DFT results

formula; system; method; remark; result
(0001)-oriented hexagonal La₂O₃ with a hydroxylated surface carrying 10.0 OH sites per nm²; "Si atom (in SiH3; bonded to 3 H, and to O of the surface) of the adsorbed product of the step O-H* + SiH3(NiPr2) → O-SiH3* + HNiPr2, coverage 0.83 per nm²"; r²SCAN on r²SCAN+rVV10 geometries; "one of several forms of this termination; the surface is metastable, as it has a lower form; the product may have lower forms; a little less sure, as it converged slowly"; "Bader charge of Si with the core hole (hole charge included) 2.20 e; ΔN_Bader of the adsorbate (core-hole state minus ground state, overestimates charge transfer) 0.33"
GaSb (space group F-43m) doped with Si to 1.1×10²¹ cm⁻³ (6.25% substitution of Ga); periodic array of neutral dopants, at the undoped r2SCAN+rVV10 lattice, no spin-orbit coupling; DFT-r2SCAN; not checked against measurements; impurity scattering potential for electrons (rms matrix element times cell volume) at q = 1.03 Å⁻¹ and 0.17 eV from the conduction band edge 47 eV Å³
elementary step CH₃CH₂CHC* + * → CH₃CHCHC* + H* on Pt(111); -; RPBE//rev-vdW-DF2; -; reaction barrier measured from the adsorbed reactant 0.85 eV
the Σ83 (119)[1-10] symmetric tilt grain boundary in rock-salt TaC; -; PBEsol + Landauer transport; the same calculation in r2SCAN missed its lab check on pure metals' clean boundaries; "specific resistance 1.73 fΩ m²; mean electron reflectivity 62.8 %; Landauer conductance per unit cross-sectional area 0.3628 ×10¹⁵ S/m²"